Calculated properties

[MACE-MPA-0 (machine-learned potential)] NbTaNa2O6 [#146]: volume = 12.4 A^3/atom